Computed values

formula; space group; functional; result
PuAcO4; R-3m; r²SCAN; "site magnetic moment (max.) 2.88 μB; saturation magnetisation μ_0M_s 0.40 T; E(lowest non-FM order) − E(FM) 1 meV per magnetic atom"
rhombohedral perovskite AlLaO3; -; HSE06; magnetic moment per atom 0.00 μB per atom